Computed values

Formula  Case  Method  Remark  Result
O-deficient site (V_O) with added N close to the a-HfO₂/a-In₃GaZn₂O₈ interface  within non-crystalline In₃GaZn₂O₈, 2.9 Å from interface no. 1  HSE06  one site in one model; the passivant doesn't stay bonded at the defect; includes a wider rearrangement of the stack; its depth differs with its charge; this method missed its lab check  transition level above valence band of amorphous In3GaZn2O8 (+5/+4) 1.07 eV
interstitial O near the interface of amorphous Al2O3 on amorphous In3GaZn2O8  6.2 Å into the amorphous In3GaZn2O8 from interface 2, bonded to 1 In + 2 O at charge +2, bonded to 2 In + 1 Zn at charge -2  HSE06  one site in one model; a metastable level; the glass itself may hold the carrier; the defect moves or rebonds away from this site; not converged with the cell's size; its depth differs with its charge; this method missed its lab check  transition level above valence band of amorphous In3GaZn2O8 (-1/-2) 1.39 eV; transition level below conduction band of amorphous In3GaZn2O8 (-1/-2) 0.87 eV; transition level above valence band of amorphous Al2O3 (-1/-2) 1.86 eV; transition level below conduction band of amorphous Al2O3 (-1/-2) 3.58 eV